r2SCAN+rVV10 run on free-standing (100) slab of polar orthorhombic (Pca21) ZrO₂ with 6 cation layers, c-axis polarization, clean 1×2 cell, 1 substitutional Al on Zr and 1 substitutional F on O per 51 Å² cell, dopants in the surface layer of cations (remark: not checked against measurements; the doped film is only metastable) finished: smallest Al-to-F distance r_min = 3.47 Å, average bond vector change in regions remote from the dopants = 0.02 Å